Computed values

Within DFT-r2SCAN, the neutral V_S defect (site 4 of 4) in CsIn₅S₈ (C2/m, No. 12) (28-atom cell) is found to have a mean outward displacement of first-shell atoms from the defect site of -0.228 angstrom and a largest displacement of a host atom of 0.559 angstrom.
The neutral V_Sc defect (site 3 of 3) in ordered Sc₀.₆₂₅In₀.₃₇₅N (Amm2, No. 38) (32-atom cell) was studied in DFT-r2SCAN, where its mean outward displacement of first-shell atoms from the defect site equals 0.155 angstrom and its largest displacement of a host atom equals 0.163 angstrom.
Within DFT-r2SCAN, a neutral Ge vacancy (site 2 of 15) in Ge15C (P1) (32-atom cell) (remark: doubtful: the result may have an error that comes from the set-up or the analysis) is found to have a mean outward displacement of first-shell atoms from the defect site of 0.478 angstrom.
Within r²SCAN+D3(BJ), the neutral V_I defect (site 2 of 2) in SnI₂O₆F₂ (P2₁, No. 4) (44-atom cell) is found to have a mean outward displacement of first-shell atoms from the defect site of -0.585 angstrom and a largest displacement of a host atom of 1.698 angstrom.
The neutral In_V defect in InVO₄ (Pnc2, No. 30) (24-atom cell) was studied in DFT-PBEsol, where its mean outward displacement of first-shell atoms from the defect site equals 0.264 angstrom and its largest displacement of a host atom equals 0.296 angstrom.
The neutral V_In defect in Mg₃Ni₂In₂ (R3̄m, No. 166) (28-atom cell) was studied in DFT-r2SCAN, where its mean outward displacement of first-shell atoms from the defect site equals -0.139 angstrom and its largest displacement of a host atom equals 0.453 angstrom.
Within DFT-r2SCAN, the neutral V_C defect in Sc₄GaC₂Sb (P6̄m2, No. 187) (32-atom cell) is found to have a mean outward displacement of first-shell atoms from the defect site of 0.089 angstrom and a largest displacement of a host atom of 0.245 angstrom.
A neutral Cu vacancy (site 2 of 3) in PtCu3 (C2/m) (32-atom cell) was studied in DFT-r2SCAN, where its mean outward displacement of first-shell atoms from the defect site equals -0.027 angstrom and its largest displacement of a host atom equals 0.037 angstrom.